With PBEsol, we obtain for tetragonal hafnium titanium zirconium oxide (HfTiZr2O8) [#111] (+1.5% axial strain in the [001] direction) (remark: doubtful) a hole effective mass m_h* harmonically averaged over directions of 2.513 m0. Calculations on tetragonal CaZrO2I2 [#99] (under 0.5 GPa) with PBE+D3(BJ) (remark: doubtful) yield a hole effective mass m_h* harmonically averaged over directions of 0.693 m0. Calculations on rhombohedral indium aluminum oxide (In3AlO6) [#146] (applied [1-100]–[0001] shear of +3.6%) with PBEsol (remark: doubtful) yield a hole effective mass m_h* harmonically averaged over directions of 2.566 m0. Calculations on orthorhombic sodium lanthanum titanium oxide (NaLaTi2O6) [#25] (under 10 GPa) with LDA (remark: doubtful) yield a hole effective mass m_h* harmonically averaged over directions of 1.169 m0. With PBEsol, we obtain for MnSe [R-3m] (+2% biaxial strain in the (11-20) plane) (remark: doubtful: the gap is so narrow that the bands may be inverted) a hole effective mass m_h* harmonically averaged over directions of 0.189 m0. Calculations on tetragonal PbTiO3 [P4mm] (at 16 GPa) with r2SCAN yield a hole effective mass m_h* harmonically averaged over directions of 0.427 m0. With LDA, we obtain for monoclinic lead tin oxide (Pb3SnO4) [#6] (+2% equibiaxial strain in (001), other strain components zero) a hole effective mass m_h* harmonically averaged over directions of 0.794 m0, a strain energy E_s of 5.818 meV atom⁻¹ and an average in-plane stress (tensile positive) of 2.517 GPa. In experiments on unstrained InSe (γ, R3m), the hole mass is 0.73 m_e (in the basal plane, photoluminescence). With LDA, we obtain for γ-InSe [R3m] (-1.6% uniaxial strain along [11-20]) (remark: doubtful: the gap is so narrow that the bands may be inverted) a hole effective mass m_h* harmonically averaged over directions of 0.068 m0. Calculations on orthorhombic HfSnSiGeO8 [#44] with WC yield a hole effective mass m_h* harmonically averaged over directions of 1.529 m0. With r2SCAN, we obtain for Cd3ZnSe4 [Pm] (+0.8% uniaxial strain along [100]) a hole effective mass m_h* harmonically averaged over directions of 0.294 m0, a strain energy E_s of 0.321 meV atom⁻¹ and a uniaxial stress σ (positive in tension) of 0.560 GPa. With LDA, we obtain for monoclinic Ag3PO4 [#15] (ε_biax = -1% in the (010) plane) a hole effective mass m_h* harmonically averaged over directions of 1.533 m0. Calculations on MgZn7Te8 [Pm] with PBEsol yield a hole effective mass m_h* harmonically averaged over directions of 0.238 m0. Calculations on Zn3PbSSe2Te [Pm] with PBE (remark: doubtful) yield a hole effective mass m_h* harmonically averaged over directions of 0.688 m0. With PBE, we obtain for orthorhombic Ag5PS4Cl2 [#38] a hole effective mass m_h* harmonically averaged over directions of 1.425 m0. Calculations on tetragonal Li4NH [#88] (ε_biax = -1% in the (100) plane) with revPBE+D3(BJ) (remark: doubtful) yield a hole effective mass m_h* harmonically averaged over directions of 2.332 m0. Calculations on cubic K2SiF6 (-1.6% axial strain in the [001] direction) with BLYP (remark: doubtful) yield a hole effective mass m_h* harmonically averaged over directions of 5.023 m0.